Zr2TiGeO8 [Pmmm] / PBEsol (remark: doubtful: the cell and its end members may not have kept one structure) / energy of mixing from Zr3GeO8 and Ti3GeO8 in the Pmmm structure 44.59 meV/atom